{"compound": "NiAg2Cu2Ir2", "space_group": "#1", "system": "P1 configuration, 46% heteroatomic pairs", "method": "DFT-r2SCAN", "D_calc [g/cm3]": 13.51, "mean NN distance [Å]": 2.547, "unit-cell parameter a [Å]": 4.778, "lattice parameter b [Å]": 7.034, "unit cell dimension c [Å]": 7.077}
{"compound": "PtAl2SnO6", "space_group": "#146", "method": "DFT-r2SCAN", "cell volume per atom [Å³/atom]": 10.4}
{"compound": "Sn4Ta4TeSe3", "space_group": "#107", "system": "biaxially strained by -1% in the (001) plane", "method": "r2SCAN+D3(BJ)", "unit-cell parameter a [Å]": 5.292, "unit cell dimension c [Å]": 19.44, "D_calc [g/cm3]": 9.537, "mean NN distance [Å]": 2.788, "minimum first-shell coordination distance d_min of Ta [Å]": 2.710, "first-shell Ta bond distance (max.) [Å]": 3.186}
{"compound": "β-germanium(IV) nitride", "space_group": "#176", "system": "biaxially strained by +1% in the (11-20) plane", "method": "DFT-HSE06", "unit-cell parameter a [Å]": 8.071, "unit cell dimension c [Å]": 3.105, "D_calc [g/cm3]": 5.241, "mean NN distance [Å]": 1.836, "minimum first-shell coordination distance d_min of Ge [Å]": 1.831, "first-shell Ge bond distance (max.) [Å]": 1.848, "observed": "unstrained Ge3N4 (phase not stated): density = 5.25 g/cm³ (300 K); unstrained Ge3N4 (β, P63/m): a = 8.038, c = 3.074 Å"}